Simulation summary

1. HI adsorbed on Ru(0001) precovered with 2.9 CH2CHCH2 per nm², 1.02 nm² cell: rev-vdW-DF2 (remark: this method missed its lab check on clean surfaces; an adsorbed state may be short-lived) change in adsorbate binding energy from the clean surface (positive = weakened, negative = strengthened) -0.01 eV
2. MoOCl4 on the (321) surface of molybdenum precovered with 7.2 CH3 species per nm², cell cross-section 1.11 nm^2: r2SCAN+rVV10//rev-vdW-DF2 (remark: the same calculation in rev-vdW-DF2 missed its lab check on clean surfaces; the layer rearranges into a higher form than its reference, and a lower one may exist; it may split as it lands; the search may have missed a lower arrangement of the layer) change in adsorbate binding energy from the clean surface (positive = weakened, negative = strengthened) 3.79 eV
3. CH3O coadsorbed with EtCp on Rh(211) (EtCp preadsorbed at 1.7 nm⁻²), cell cross-section 1.78 nm^2: rev-vdW-DF2 (remark: this method missed its lab check on clean surfaces; the clean surface's cell may differ in width) change in adsorbate binding energy from the clean surface (positive = weakened, negative = strengthened) 0.01 eV
4. Ir(CH2CHCH2)(CO)3 on the (211) surface of iridium precovered with 2.2 CH2CHCH2 species per nm², cell cross-section 1.82 nm^2: rev-vdW-DF2 (remark: this method missed its lab check on clean surfaces; it may split as it lands; an adsorbed state may be short-lived) change in adsorbate binding energy from the clean surface (positive = weakened, negative = strengthened) 0.57 eV